r2SCAN run on N at the coincidence interface of Cu(111) with N-terminated WC-type TaN(0001), substituting for Cu 1.9 Å from the interface plane, one solute atom per 0.66 nm², matched at 4:3 surface cells, rotated by 30°, TaN strained by -0.6% and -0.6% (remark: not checked against measurements; an idealized interface, with no sites tried inside the TaN; the solute relaxes over 1 Å off that site) finished: solute segregation energy, referenced to an interstitial site in bulk Cu (negative values favour segregation) = 0.09 eV
r2SCAN run on B at the Σ9 (221)[1-10] symmetric tilt grain boundary in fcc Cu, substituting on the most open Cu site, one solute atom per 0.77 nm² (remark: this method missed its lab check) finished: solute segregation energy, referenced to an interstitial site in bulk Cu (negative values favour segregation) = -0.55 eV
RPBE run on C at the coincidence interface of Cu(111) with N-terminated TiN(111), one solute atom per 0.66 nm², matched at 4:3 surface cells, rotated by 30°, TiN strained by -2.4% and -2.4% (remark: not checked against measurements; an idealized interface, with no sites tried inside the TiN) finished: minimum segregation energy over all sites, relative to an interstitial site in bulk Cu (negative if bound) = -0.26 eV
r2SCAN run on O at the coincidence interface of Cu(111) with Ti(0001), most stable interstitial site, one solute atom per 0.66 nm², matched at 4:3 surface cells, rotated by 30°, Ti strained by -0.6% and -0.6% (remark: not checked against measurements; an idealized interface, with no sites tried inside the Ti) finished: solute segregation energy, referenced to an interstitial site in bulk Cu (negative values favour segregation) = -4.62 eV
r2SCAN run on Cu(111)/Si-terminated 3C-SiC(111) coincidence interface containing O, one solute atom per 0.72 nm², matched at 13:9 surface cells, rotated by 13.9°, SiC strained by -1.4% and -1.4% (remark: not checked against measurements; an idealized interface, with no sites tried inside the SiC) finished: minimum segregation energy over all sites, relative to an interstitial site in bulk Cu (negative if bound) = -2.67 eV
RPBE run on H at the coincidence interface of Cu(111) with β-Si3N4(0001), one solute atom per 0.50 nm², matched at 9:1 surface cells, rotated by 0°, Si3N4 strained by -0.3% and -0.3% (remark: not checked against measurements; an idealized interface, with no sites tried inside the Si3N4) finished: minimum segregation energy over all sites, relative to an interstitial site in bulk Cu (negative if bound) = -0.54 eV
r2SCAN run on hydrogen segregated at the Cu(111)∥Ru(0001) coincidence interface, one solute atom per 0.72 nm², matched at 13:12 surface cells, rotated by 16.1°, Ru strained by -2.7% and -2.7% (remark: not checked against measurements; an idealized interface, with no sites tried inside the Ru) finished: minimum segregation energy over all sites, relative to an interstitial site in bulk Cu (negative if bound) = -0.34 eV
r2SCAN run on O at the coincidence interface of Cu(111) with O-terminated α-quartz SiO2(0001), substituting for Cu 1.4 Å from the interface plane, one solute atom per 0.66 nm², matched at 4:1 surface cells, rotated by 0°, SiO2 strained by 2.8% and 2.8% (remark: not checked against measurements; an idealized interface, with no sites tried inside the SiO2) finished: solute segregation energy, referenced to an interstitial site in bulk Cu (negative values favour segregation) = -0.88 eV
r2SCAN run on H segregated to the coincidence interface between Cu(111) and Al-terminated wurtzite AlN(0001), one solute atom per 0.72 nm², matched at 13:9 surface cells, rotated by 13.9°, AlN strained by -2.2% and -2.2% (remark: not checked against measurements; an idealized interface, with no sites tried inside the AlN) finished: minimum segregation energy over all sites, relative to an interstitial site in bulk Cu (negative if bound) = -0.34 eV
r2SCAN+rVV10 run on O at the coherent interface of Cu(111) with two sheets of h-BN, one solute atom per 0.66 nm², matched at 1:1 surface cells, rotated by 0°, BN strained by 0.7% and 0.7% (remark: not checked against measurements; an idealized interface, with no sites tried inside the BN) finished: minimum segregation energy over all sites, relative to an interstitial site in bulk Cu (negative if bound) = -2.00 eV